1. melt-quenched amorphous InGaZnO4 (quench rate 3 K/ps), Ga atom (bonded to 4 O; 3.91 Å from the defect) at an O vacancy holding one H (charge -1; as H on metal; the missing O was bonded to 1 In and 2 Ga; nearest metals Ga at 1.6 Å, In at 1.6 Å, Ga at 2.2 Å, In at 3.1 Å and Ga at 3.6 Å): LAK on r²SCAN geometries (remark: such values missed their lab check; a learned potential made the glass; metals trap two of the electrons, and in HSE06 such forms are almost never as stable as charge +1) ⁷¹Ga QCC (C_Q) 26.2 MHz